Calculated properties

formula & space group & system & theory & remark & result \\
\hline
hydroxylated wurtzite ZnO(0001), with 5.6 bridging OH per nm² & - & surface O atom (bonded to 2 H and Zn; donating 2 H bonds to O; 0.6 Å above the adsorbate-free surface's top heavy atom) beside reacted acetylacetone (enol) (split into C5H7O2 (on Zn) and H (on O)), coverage 0.92 per nm² & PBEsol ΔSCF on r2SCAN+rVV10 geometries & the slab has an unscreened polarization field; the slab's own field lowers the top's lines by roughly 0.2 eV against the substrate's; other products may be lower & O 1s binding energy (referenced to the vacuum level of the adsorbate-free surface, calibrated to one measured line) 536.08 eV; ΔBE(O 1s) vs. the substrate peak 2.56 eV \\
the gas-phase reaction IrCl(CO)2 + H2 → IrH(CO)2 + HCl & - & - & ωB97M(2)//PBE0-D3(BJ) & not checked against measurements & reaction enthalpy at 298 K 110.6 kJ mol⁻¹ \\
anatase cell of 8 TiO2 units in which aluminum replaces 2 of the titanium atoms and 1 oxygen atom is missing & - & lowest arrangement found, (001) film at -2% biaxial strain, space group P1, the ideal anatase cell's axes a ≤ b, single domain at 0 K and fixed strain & LDA & the same calculation in r2SCAN+rVV10 missed its lab check; the anatase cell is partly reconstructed; functionals give different forms of the anatase cell & mean zero-frequency dielectric permittivity ε(0) 22.5; static out-of-plane permittivity 20.2; zero-frequency relative permittivity along a 19.4; static εr along b 27.7; zero-frequency relative permittivity for E ∥ c 20.4 \\
anatase (TiO2) & - & Ca replacing Ti, each chemical potential set to the energy per atom of the pure element & rev-vdW-DF2 with HSE06 band edges & not checked against measurements & defect formation energy with EF halfway between the VBM and CBM 4.18 eV; q minimizing the formation energy E_f(q) at EF = Eg/2 above the VBM -2 e \\
OH-terminated 4H-SiC(0001) (one OH per surface Si atom) & - & band of the Si-C stretch of CH3 bonded to Si (mixed with the rock of CH3 bonded to Si; 2 modes per cell) at the reacting site after the step O-H* + SiMe3(NMe2) → O-SiMe3* + HNMe2, cell area 1.0 nm² & r2SCAN+rVV10 & an idealized termination; the product may have lower forms & ω_harm (lowest mode of the band) 670 cm^-1; max. harmonic freq. in the band 680 cm^-1 \\
gas-phase reaction Rh(MeCp)(CO)2 + NH3 → Rh(NH2)(CO)2 + MeCpH & - & - & transition-state theory on ωB97M(2)//PBE0-D3(BJ) & not checked against measurements; the saddle lies below the separated products; the barrier from the reactants' complex may be much higher & log10 of the rate per molecule in s⁻¹ at a co-reactant partial pressure of 100 Pa and 200 °C -14.0; log10 of the rate per molecule in s⁻¹ at a co-reactant partial pressure of 100 Pa and 300 °C -10.5; log10 of the rate per molecule in s⁻¹ at a co-reactant partial pressure of 100 Pa and 400 °C -8.6 \\
Ge-doped antipolar orthorhombic Pbca HfO2 with 25% of the cation sites occupied by Ge & - & zero external stress, random alloy modelled by one Hf24Ge8O64 SQS & HSE06 on r2SCAN+rVV10 geometries & not checked against measurements & calculated Eg (counting any defect levels) 4.8 eV \\
free-standing (101) slab of tetragonal (P42/nmc) Hf0.5Zr0.5O2 with 2 cation layers & - & indexed on a 3.6 × 3.6 × 5.2 Å cell, Hf and Zr in alternate planes, in-plane lattice relaxed, with areas as cut, bare & r2SCAN+rVV10 & not checked against measurements; the film left that phase as it relaxed, and what it became depends on the search & slab energy in excess of the bulk crystal divided by the total area of both surfaces 1.060 J/m^2; excess energy over the monoclinic bulk crystal (space group P21/c) 840.4 meV per cation; absolute vacuum-level difference between the two surfaces 0.00 eV \\
the gas-phase ligand exchange BBr3 + Zn(C2H5)2 → BBr2CH2CH3 + Zn(C2H5)Br & - & - & PBE0-D3(BJ)//ωB97X-D3(BJ) & not checked against measurements & enthalpic barrier at 298 K from infinitely separated reactants along the singlet reaction path 2.8 kJ mol⁻¹ \\
Si-terminated ZrSi2(021) surface with an adsorbed CH3O layer (lattice constants c < a < b) & - & surface cell area 0.92 nm² & RPBE//rev-vdW-DF2 & not checked against measurements & coverage-dependent average formation energy per adsorbate, θ = 1.1 nm⁻², relative to CH4, H2O and H2 in the gas phase 0.24 eV; coverage-dependent average formation energy per adsorbate, θ = 3.3 nm⁻², relative to CH4, H2O and H2 in the gas phase 0.44 eV \\
adsorbed SiH3Br on Mo(110) & - & - & detailed balance with unit sticking on optB88-vdW//rev-vdW-DF2 & the same calculation in rev-vdW-DF2 missed its lab check on binding energies; some starts fell apart, so it may be short-lived & desorption rate constant at 200 °C, log10(k/s⁻¹) -8.8; desorption rate constant at 300 °C, log10(k/s⁻¹) -4.4; desorption rate constant at 400 °C, log10(k/s⁻¹) -1.4 \\
a-In-Ga-Zn-O (In:Ga:Zn = 1:3:6) containing an H_i defect & - & - & DD-PBE0 & a learned potential made the glass; not checked against measurements; in r2SCAN it would probably ionise first at some sites & spread (1σ) over sites in the smallest single-hop diffusion barrier of H among the cations, charge state -1 0.40 eV \\
C_Se point defect in suspended monolayer GaSe & - & - & HSE06 & a lower bound, as the guest's own compounds aren't counted; not checked against measurements & neutral formation energy, Ga-rich, with C from graphite 3.02 eV; neutral formation energy, Se-rich, with C from graphite 4.44 eV \\
protolytic equilibrium [Ge(C2H4NO2)(OH)3(H2O)] ⇌ [Ge(C2H4NO2)(OH)4]⁻ + H⁺ in aqueous medium & - & ligand, in any protonation state: glycinate & PBE0-D3(BJ)/SMD//B3LYP-D4 with no outer waters and a literature proton hydration energy & the same calculation in ωB97M-V/SMD missed its lab check; the method's mean absolute error on like measurements is 4.1 log units & pKa (25 °C) 6.7 \\
bare Cu(111) & - & HfCl4 adsorbed on a full inhibitor layer of pyrrole (bound by pyrrole → C4H4N* + ½ H2; 4.0 per nm²), 1.48 nm² cell & transition-state theory on rev-vdW-DF2//r2SCAN+rVV10 & not checked against measurements; the inhibitors move aside, over an unknown barrier; with estimated vibrations & activation energy for molecular desorption from the Arrhenius equation at 250 °C 0.84 eV; base-10 logarithm of the rate constant for desorption of the intact molecule in s⁻¹ at 150 °C 6.8; base-10 logarithm of the rate constant for desorption of the intact molecule in s⁻¹ at 250 °C 8.7; base-10 logarithm of the rate constant for desorption of the intact molecule in s⁻¹ at 350 °C 10.0 \\
LuPdIn & P-62m, hexagonal & - & r2SCAN + Boltzmann transport & this method missed its lab check; the phonons aren't converged & electrical resistivity due to phonon scattering at 295 K, current along a 55.8 μΩ·cm; electron-phonon resistivity at 295 K along [001] 25.4 μΩ·cm; direction-averaged phonon-limited resistivity at 295 K 39.9 μΩ·cm \\